Calculations on wurtzite beryllium selenide (+1.5% (11-20) biaxial strain) with GGA-PBEsol yield an energy relative to the unstrained structure of 3.490 meV atom⁻¹ and a direction-averaged in-plane stress σ$_{ip}$ (positive for tension) of 2.630 GPa.
With HSE06 hybrid DFT, we obtain for orthorhombic Zr$_{4}$RhCu (Cmmm, no. 65) (keeping the Ti$_{4}$RhCu lattice) a lowest optical phonon frequency at Γ (imaginary shown as negative) of 106.0 cm-1.
Calculations on monoclinic W$_{2}$SeS$_{2}$Te (Cm, no. 8) (+1% uniaxial deformation along [001]) with rVV10 yield a mean atomic volume of 21 A^3/atom.
With GGA-PBEsol, we obtain for Ca₂LaRuO₆ (P1̄) (constrained to the Ba₂LaRuO₆ lattice) a maximum local spin moment of 1.732 μB.
Calculations on tetragonal YNiGa$_{2}$Al$_{4}$ (P4/mmm, no. 123) with r2SCAN meta-GGA yield a mean atomic volume of 17 A^3/atom.
With r2SCAN meta-GGA, we obtain for rhombohedral Sc$_{2}$LaAl$_{9}$ (R-3m, no. 166) a mean atomic volume of 19 A^3/atom.
With r2SCAN meta-GGA, we obtain for Ti4AuCu (P4/mmm) a formation energy of -0.3 eV per atom.
With HSE06 hybrid DFT, we obtain for rhombohedral Mg$_{2}$Zn$_{3}$SSe$_{4}$ (R3m, no. 160) (+0.8% (10-10) biaxial strain) a computed E$_{gap}$ of 2.6 eV.